Simulation summary

| Compound | Space group | System | Method | κl,avg (300 K, BTE, r2SCAN, mass of one element modified) [W/(m·K)] | Phonon thermal conductivity κph in the highest-κ direction at 300 K, from the Boltzmann equation with r2SCAN and a modified mass for one element [W/(m·K)] | κ_lat along the lowest-conductivity axis (T = 300 K, BTE, r²SCAN, mass of one atomic species changed) [W/(m·K)] | κL,max/κL,min at 300 K (r²SCAN, BTE, mass of one element modified) | κ_lat (avg., isotopically pure, 300 K, r2SCAN-BTE, mass of one element modified) [W/(m·K)] | Mean relative phonon linewidth at 300 K (BTE, r2SCAN, one element's mass changed) [%] |
|---|---|---|---|---|---|---|---|---|---|
| rhombohedral AlRhB2O6 | No. 148 | temperature: 300, grain: 20, mass of: Al, mass: 103.0 | Boltzmann equation in r²SCAN, with Al's mass set to 103 | 34.99 | 36.78 | 31.42 | 1.17 | 35.23 | 0.7 |
| marcasite-type OsP2 | No. 58 | temperature: 300, mass of: P, mass: 4.0 | Boltzmann equation in r²SCAN, with P's mass set to 4 | 124.49 | 131.79 | 116.97 | 1.13 | 157.38 | 0.3 |
| rhombohedral U3TmTl3O12 | No. 166 | temperature: 300, mass of: Tl, mass: 85.5 | Boltzmann equation in r²SCAN, with Tl's mass set to 85.5 | 3.24 | 3.42 | 3.15 | 1.08 | 3.24 | 2.6 |